Calculated properties

## θ-Al2O3 (space group C2/m), vacancy of Al, charge -2, spin 1/2, on the Al site with 4 O at a mean 1.77 Å, about Cs symmetry, nucleus: Al with 6 O at 1.85 to 2.02 Å, 1.9 Å from the atom with the most spin, mean of 2 alike
r²SCAN on HSE06 geometries results
remark: the isotropic part lacks core polarization
isotropic hyperfine parameter a for ²⁷Al: -24.6 MHz
²⁷Al dipolar hyperfine coupling b (A∥ = a_iso + 2b): 1.02 MHz